[r2SCAN] Pt5NiMg4 (P4/mmm, #123): density of states at the Fermi energy including spin-orbit interaction = 0.44 per eV per atom, cohesive energy E_c including the spin-orbit interaction = 4.41 eV atom⁻¹